Computed values

Calculations on F/Pd(100) (single adatom) with GGA-PBEsol yield a distance to the nearest Pd atom (at its lowest site) of 2.09 Å, a height above the clean surface's outermost atom (at its lowest site) of 1.58 Å, a Bader charge (at its lowest site) of -0.59 e and a magnitude of its Hirshfeld spin moment (at its lowest site) of 0.00 μB.